Computed values

Within DFT-r2SCAN, lithium manganese cobalt arsenide (Li2MnCoAs2) in No. 115 is found to have a density of states within about 0.2 eV of the Fermi level of 0.450 states/eV per atom, a spin polarisation near the Fermi level of 3.54 % and a largest spin moment on one atom of 3.440 μB.
Within DFT-r2SCAN, a (1 1 0)-oriented surface of RuRhAl2 intermetallic in No. 123 (4.2 Å film) is found to have a density of states within about 0.2 eV of the Fermi level of 0.774 states/eV per atom.
Within DFT-PBEsol, pyrite-type PdSe2(0 1 0) surface (9.4 Å film) is found to have a density of states within about 0.2 eV of the Fermi level of 0.407 states/eV per atom.
FeBiI in Pmn21 was studied in DFT-PBEsol (remark: doubtful), where its density of states within about 0.2 eV of the Fermi level equals 0.726 states/eV per atom.
gold indium antimonide (AuIn2Sb2) in No. 13 was studied in DFT-PBEsol, where its density of states within about 0.2 eV of the Fermi level equals 0.378 states/eV per atom.
L12 Co3Ta(1 1 1) surface (4.1 Å film) was studied in DFT (LDA), where its density of states within about 0.2 eV of the Fermi level equals 1.922 states/eV per atom.
Within DFT-PBEsol, a (110) surface slab of NiPtGeSi (about 7 Å thick ({110} on the underlying tetragonal axes), with Ti for the outermost Ge) is found to have a density of states within about 0.2 eV of the Fermi level of 0.564 states/eV per atom.
Si4C in No. 160 was studied in DFT (LDA), where its density of states within about 0.2 eV of the Fermi level equals 0.111 states/eV per atom.
A nanosheet of ZrSeTe in No. 156 (1 layer) was studied in PBE+D3(BJ), where its density of states within about 0.2 eV of the Fermi level equals 0.267 states/eV per atom.
Heusler InCu2La(1 1 0) surface (9.6 Å film) was studied in DFT-r2SCAN, where its density of states within about 0.2 eV of the Fermi level equals 0.657 states/eV per atom.
Within DFT-PBE, tetragonal rutile VO2(1 0 0) surface (9.2 Å film) is found to have a density of states within about 0.2 eV of the Fermi level of 0.390 states/eV per atom, a spin polarisation near the Fermi level of 99.83 % and a largest spin moment on one atom of 1.013 μB.
Within DFT-PBE, the (10-10) surface of HfTi2N3 in P-3m1 (8.0 Å film) is found to have a density of states within about 0.2 eV of the Fermi level of 0.508 states/eV per atom.
Within revPBE, Au(1 1 0) surface (13.3 Å film) is found to have a density of states within about 0.2 eV of the Fermi level of 0.240 states/eV per atom.
LaGa2 intermetallic in No. 74 was studied in optB86b-vdW, where its density of states within about 0.2 eV of the Fermi level equals 0.624 states/eV per atom.
A (1 1 0)-oriented surface of thorium sulfide (ThS) in No. 225 (6.0 Å film) was studied in DFT-r2SCAN (remark: doubtful), where its density of states within about 0.2 eV of the Fermi level equals 1.023 states/eV per atom.
Zr2CS MAX phase in P63/mmc was studied in DFT-PBE, where its density of states within about 0.2 eV of the Fermi level equals 0.205 states/eV per atom.